r2SCAN+rVV10 run on PuCCl (space group C2/m) finished: repeat distance per layer in the bulk = 9.49 Å, shortest distance between atoms in adjacent layers = 3.61 Å
r2SCAN+rVV10 run on monoclinic C₁₂H₁₄O₄Zn (space group #9) finished: repeat distance per layer in the bulk = 9.97 Å, shortest distance between atoms in adjacent layers = 2.14 Å
r2SCAN+rVV10 run on monoclinic AgC₅O₃NH₄S (space group #5) finished: repeat distance per layer in the bulk = 3.37 Å, shortest distance between atoms in adjacent layers = 2.38 Å